Calculated properties

compound, symmetry, theory, result
Mn4GaAlC2, P-6m2, DFT (r2SCAN), energy above the convex hull 4 meV per atom
CuMg₃₀SnO₃₂, P4/mmm, DFT (r2SCAN), energy above the convex hull 75 meV per atom; cohesive energy Ec 5.13 eV atom⁻¹; crystal density 3.87 g cm⁻³; DFT+SOC formation energy -2.800 eV atom⁻¹
Ti₄Mn₃Au, P4/mmm, DFT (r2SCAN), energy above the convex hull 38 meV per atom
Li₈Co₅Fe₃O₁₆, P2/m, r2SCAN+U, energy above the convex hull 20 meV per atom
CaFeIn5, P4/mmm, DFT (r2SCAN), energy above the convex hull 68 meV per atom
Mg2GaSbN4, Pmn21, DFT (r2SCAN), energy above the convex hull 3 meV per atom
La₂CoGa₂, P-1, DFT (r2SCAN), energy above the convex hull 110 meV per atom; cohesive energy Ec 4.10 eV atom⁻¹; D(EF) 0.56 per eV per atom; unenhanced Sommerfeld coefficient γ 6.55 mJ/(mol K²); crystal density 6.62 g cm⁻³
MgIn₄Ga, Pmmm, DFT (r2SCAN), energy above the convex hull 58 meV per atom
V₅Al₄, I4/mmm, DFT (r2SCAN), energy above the convex hull 126 meV per atom
VMnAl, P4/nmm, DFT (r2SCAN), energy above the convex hull 135 meV per atom
RbNaBiF₆, P-31c, DFT (r2SCAN), energy above the convex hull 72 meV per atom; cohesive energy Ec 3.63 eV atom⁻¹; crystal density 3.96 g cm⁻³; DFT+SOC formation energy -2.526 eV atom⁻¹
NiPt₅P, P4/mmm, DFT (r2SCAN), energy above the convex hull 11 meV per atom; D(EF) 0.48 per eV per atom; unenhanced Sommerfeld coefficient γ 7.91 mJ/(mol K²)